Simulation summary

Formula	System	Functional	Remark	Acid dissociation constant (pKa) at 25 °C
acid–base equilibrium [Fe(C$_6$H$_5$N$_3$)(H$_2$O)$_5$]³⁺ ⇌ H⁺ + [Fe(C$_6$H$_5$N$_3$)(OH)(H$_2$O)$_4$]²⁺ in aqueous medium	ligand, in any protonation state: benzotriazole	ωB97M-V/C-PCM//B3LYP-D4 with no outer waters and a literature proton hydration energy	the same calculation in ωB97M-V/SMD missed its lab check	-15.5
loss of H⁺ from the C$_6$H$_{10}$NO$_6$⁺ cation to give neutral C$_6$H$_9$NO$_6$ in water	ligand, in any protonation state: nitrilotriacetate	DLPNO-CCSD(T)/CBS//B3LYP-D4 plus ωB97M-V/SMD solvation with no outer waters and a literature proton hydration energy	the same calculation in ωB97M-V/SMD missed its lab check; the method's mean absolute error on like measurements is 3.2 log units	1.4
aqueous equilibrium [Zr(H2O)8]⁴⁺ ⇌ [Zr(OH)(H2O)6]³⁺ + H2O + H⁺	-	DLPNO-CCSD(T)/CBS//B3LYP-D4 plus ωB97M-V/SMD solvation with no outer waters and a literature proton hydration energy	the same calculation in ωB97M-V/SMD missed its lab check; the method's mean absolute error on like measurements is 4.4 log units	-7.8
reaction [TiO(H$_3$PO$_4$)(H$_2$O)$_4$]²⁺ ⇌ [TiO(H$_2$PO$_4$)(H$_2$O)$_4$]⁺ + H⁺ in aqueous solution	ligand, in any protonation state: phosphate	ωB97M-V/SMD//B3LYP-D4 with 12 explicit outer waters plus a DLPNO-CCSD(T) correction found without them	the same calculation in ωB97M-V/SMD missed its lab check; the method's mean absolute error on like measurements is 1.9 log units	-0.3
the aqueous equilibrium [Bi(NH3)(H2O)7]³⁺ ⇌ [Bi(NH3)(OH)(H2O)5]²⁺ + H2O + H⁺	-	PBE0-D3(BJ)/SMD//B3LYP-D4 with no outer waters and a literature proton hydration energy	the same calculation in ωB97M-V/SMD missed its lab check; the method's mean absolute error on like measurements is 4.1 log units	-0.3
acid–base equilibrium [Ru(NH$_3$)$_3$(H$_2$O)$_3$]³⁺ ⇌ H⁺ + [Ru(NH$_3$)$_3$(OH)(H$_2$O)$_2$]²⁺ in aqueous medium	-	PBE0-D3(BJ)/SMD//B3LYP-D4 with 12 explicit outer waters	the same calculation in ωB97M-V/SMD missed its lab check; the method's mean absolute error on like measurements is 2.2 log units	-0.1
dissociation step [Au(OH)$_2$(H$_2$O)$_2$]⁺ = [Au(OH)$_3$(H$_2$O)] + H⁺ (aqueous)	-	LC-ωPBE-D3(BJ)/SMD//B3LYP-D4 with no outer waters and a literature proton hydration energy	the same calculation in ωB97M-V/SMD missed its lab check; the method's mean absolute error on like measurements is 4.1 log units	-1.1
loss of H⁺ from the CH$_4$N$_5$⁺ cation to give neutral CH$_3$N$_5$ in water	ligand, in any protonation state: 5-aminotetrazolate	ωB97M-V/SMD//B3LYP-D4 with 12 explicit outer waters plus a DLPNO-CCSD(T) correction found without them	the method's mean absolute error on like measurements is 1.0 log units; a structure keeps a stray imaginary mode	-0.5